{"compound": "NbIr", "space_group": "P4/mmm", "method": "RPBE", "remark": "not checked against measurements; the lattice has imaginary phonons at 295 K in one or more functionals", "ballistic-limit conductance per cross-sectional area, current crossing the (001) plane [×10¹⁵ S/m²]": 1.11, "ballistic-limit conductance per cross-sectional area, current crossing the (100) plane [×10¹⁵ S/m²]": 1.18, "ballistic-limit conductance per cross-sectional area, current crossing the (110) plane [×10¹⁵ S/m²]": 1.31, "ballistic-limit conductance per cross-sectional area, current crossing the (101) plane [×10¹⁵ S/m²]": 1.26, "ballistic-limit conductance per cross-sectional area, current crossing the (111) plane [×10¹⁵ S/m²]": 1.32, "average Sharvin conductance per unit area over all plane orientations [×10¹⁵ S/m²]": 1.26}
{"compound": "LaIr3", "space_group": "R-3m", "system": "r2SCAN structure", "method": "r²SCAN+SOC", "ballistic-limit conductance per cross-sectional area, current crossing the (0001) plane [×10¹⁵ S/m²]": 0.301, "ballistic-limit conductance per cross-sectional area, current crossing the (10-10) plane [×10¹⁵ S/m²]": 0.330, "ballistic-limit conductance per cross-sectional area, current crossing the (11-20) plane [×10¹⁵ S/m²]": 0.331, "ballistic-limit conductance per cross-sectional area, current crossing the (10-11) plane [×10¹⁵ S/m²]": 0.329}
{"compound": "ScCuGe", "space_group": "P-62m", "system": "r2SCAN structure", "method": "DFT (PBEsol)", "ballistic-limit conductance per cross-sectional area, current crossing the (0001) plane [×10¹⁵ S/m²]": 0.199, "ballistic-limit conductance per cross-sectional area, current crossing the (10-10) plane [×10¹⁵ S/m²]": 0.117, "ballistic-limit conductance per cross-sectional area, current crossing the (11-20) plane [×10¹⁵ S/m²]": 0.113, "ballistic-limit conductance per cross-sectional area, current crossing the (10-11) plane [×10¹⁵ S/m²]": 0.179}
{"compound": "CuAl2-type AgIn2", "method": "TASK", "remark": "not checked against measurements", "ballistic-limit conductance per cross-sectional area, current crossing the (001) plane [×10¹⁵ S/m²]": 0.793, "ballistic-limit conductance per cross-sectional area, current crossing the (100) plane [×10¹⁵ S/m²]": 0.799, "ballistic-limit conductance per cross-sectional area, current crossing the (110) plane [×10¹⁵ S/m²]": 0.737, "ballistic-limit conductance per cross-sectional area, current crossing the (101) plane [×10¹⁵ S/m²]": 0.765, "ballistic-limit conductance per cross-sectional area, current crossing the (111) plane [×10¹⁵ S/m²]": 0.782, "average Sharvin conductance per unit area over all plane orientations [×10¹⁵ S/m²]": 0.778}
{"compound": "Sr2Pt2Cd", "space_group": "Immm", "system": "r2SCAN structure, axes a < b < c", "method": "r²SCAN+SOC", "ballistic-limit conductance per cross-sectional area, current crossing the (111) plane [×10¹⁵ S/m²]": 0.487}
{"compound": "NaPt3B", "space_group": "P6/mmm", "system": "r2SCAN structure", "method": "r²SCAN+SOC", "ballistic-limit conductance per cross-sectional area, current crossing the (0001) plane [×10¹⁵ S/m²]": 0.528, "ballistic-limit conductance per cross-sectional area, current crossing the (10-10) plane [×10¹⁵ S/m²]": 0.494, "ballistic-limit conductance per cross-sectional area, current crossing the (11-20) plane [×10¹⁵ S/m²]": 0.515, "ballistic-limit conductance per cross-sectional area, current crossing the (10-11) plane [×10¹⁵ S/m²]": 0.564}
{"compound": "SrPd4B", "space_group": "Pnma", "system": "r2SCAN structure, axes b < a < c", "method": "LAK", "ballistic-limit conductance per cross-sectional area, current crossing the (111) plane [×10¹⁵ S/m²]": 0.326}
{"compound": "Al2CuMg", "space_group": "Cmcm", "method": "r²SCAN+SOC", "remark": "not checked against measurements", "ballistic-limit conductance per cross-sectional area, current crossing the (111) plane [×10¹⁵ S/m²]": 0.649, "average Sharvin conductance per unit area over all plane orientations [×10¹⁵ S/m²]": 0.614}
{"compound": "Hf3Nb2Ga3", "space_group": "P63/mcm", "system": "r2SCAN structure", "method": "LAK", "ballistic-limit conductance per cross-sectional area, current crossing the (0001) plane [×10¹⁵ S/m²]": 0.253, "ballistic-limit conductance per cross-sectional area, current crossing the (10-10) plane [×10¹⁵ S/m²]": 0.206, "ballistic-limit conductance per cross-sectional area, current crossing the (11-20) plane [×10¹⁵ S/m²]": 0.208, "ballistic-limit conductance per cross-sectional area, current crossing the (10-11) plane [×10¹⁵ S/m²]": 0.256}
{"compound": "Lu3Pd4", "space_group": "R-3", "system": "r2SCAN structure", "method": "r2SCAN meta-GGA", "ballistic-limit conductance per cross-sectional area, current crossing the (0001) plane [×10¹⁵ S/m²]": 0.332, "ballistic-limit conductance per cross-sectional area, current crossing the (10-10) plane [×10¹⁵ S/m²]": 0.336, "ballistic-limit conductance per cross-sectional area, current crossing the (11-20) plane [×10¹⁵ S/m²]": 0.340, "ballistic-limit conductance per cross-sectional area, current crossing the (10-11) plane [×10¹⁵ S/m²]": 0.335}
{"compound": "Li3Pd", "space_group": "Fm-3m", "system": "r2SCAN structure", "method": "HSE06 hybrid DFT", "ballistic-limit conductance per cross-sectional area, current crossing the (001) plane [×10¹⁵ S/m²]": 0.588, "ballistic-limit conductance per cross-sectional area, current crossing the (110) plane [×10¹⁵ S/m²]": 0.539, "ballistic-limit conductance per cross-sectional area, current crossing the (111) plane [×10¹⁵ S/m²]": 0.576}
{"compound": "PdIn", "space_group": "Pm-3m", "method": "HSE06 hybrid DFT", "remark": "not checked against measurements", "ballistic-limit conductance per cross-sectional area, current crossing the (001) plane [×10¹⁵ S/m²]": 0.825, "ballistic-limit conductance per cross-sectional area, current crossing the (110) plane [×10¹⁵ S/m²]": 0.811, "ballistic-limit conductance per cross-sectional area, current crossing the (111) plane [×10¹⁵ S/m²]": 0.844, "average Sharvin conductance per unit area over all plane orientations [×10¹⁵ S/m²]": 0.824}
{"compound": "PdBe12", "space_group": "I4/mmm", "system": "r2SCAN structure", "method": "LAK", "ballistic-limit conductance per cross-sectional area, current crossing the (001) plane [×10¹⁵ S/m²]": 0.407, "ballistic-limit conductance per cross-sectional area, current crossing the (100) plane [×10¹⁵ S/m²]": 0.318, "ballistic-limit conductance per cross-sectional area, current crossing the (110) plane [×10¹⁵ S/m²]": 0.299, "ballistic-limit conductance per cross-sectional area, current crossing the (101) plane [×10¹⁵ S/m²]": 0.395, "ballistic-limit conductance per cross-sectional area, current crossing the (111) plane [×10¹⁵ S/m²]": 0.386}
{"compound": "Zr2CuSi4", "space_group": "Cmcm", "system": "r2SCAN structure, axes c < a < b", "method": "LAK", "ballistic-limit conductance per cross-sectional area, current crossing the (111) plane [×10¹⁵ S/m²]": 0.339}
{"compound": "SrZn5", "space_group": "P6/mmm", "system": "r2SCAN structure", "method": "HSE06 hybrid DFT", "ballistic-limit conductance per cross-sectional area, current crossing the (0001) plane [×10¹⁵ S/m²]": 0.579, "ballistic-limit conductance per cross-sectional area, current crossing the (10-10) plane [×10¹⁵ S/m²]": 0.538, "ballistic-limit conductance per cross-sectional area, current crossing the (11-20) plane [×10¹⁵ S/m²]": 0.567, "ballistic-limit conductance per cross-sectional area, current crossing the (10-11) plane [×10¹⁵ S/m²]": 0.642}
{"compound": "LuTe3", "space_group": "Cmcm", "system": "r2SCAN structure, axes a < c < b", "method": "LAK", "remark": "without dispersion, so weakly bound layers or chains may lie too far apart", "ballistic-limit conductance per cross-sectional area, current crossing the (111) plane [×10¹⁵ S/m²]": 0.409}